At the HSE06@PBE level, a sheet of SnGeBi4Te8 (space group C2/m) (1 layer) shows a computed band gap of 1.0 eV.
According to PBE0, a neutral In vacancy in Sc3InN4 (space group R-3m) (32-atom cell) (remark: doubtful: the moment doesn't fit the electron count, so bands are partly filled on this k-mesh) has a computed largest energy gap near the Fermi level of 1.786 eV, a computed E_gap (HOMO-LUMO) of 0.000 eV, a net spin magnetisation per cell of 1.75 μB and a largest on-site spin moment of 0.207 μB.
At the revTPSS level, FeTeS (space group Pmn21) shows a mh* (harmonic average over directions) of 0.594 m₀.
According to DFT (r2SCAN), a (1 0 0)-oriented surface of ordered Sn0.5Ge0.5O2 (space group I-4m2) (7.8 Å film) has a mean nearest-neighbour (NN) spacing of 1.885 angstrom, a slab thickness d between the centres of the outermost atoms of 6.438 angstrom and a minimum interatomic distance of 1.744 angstrom.
At the r2SCAN+D3(BJ) level, a (10-11)-oriented surface of Ba2N (space group R-3m) (6.7 Å film) (remark: doubtful: it includes the strain energy of another functional's geometry) shows a surface energy σ of 0.3 J/m^2.
At the PET-OMat-S (machine-learned potential) level, S substituting for Br in a sheet of LiO4Br (1 in 4) shows a ΔE_sub of -6.3 eV.
According to DFT-PBE, zinc substituting for aluminum (ZnAl) in Cu2InAlO4 (space group R-3m) (1 in 4) has a computed largest energy gap near the Fermi level of 0.590 eV and a computed E_gap (HOMO-LUMO) of 0.000 eV.
According to PBEsol+D3(BJ), a sheet of 2H-SnS2 (space group P-3m1) (1 layer) has an IP of 6.8 eV. Experiment gives SnS2 (P-3m1) an ionisation energy of 6.54 eV.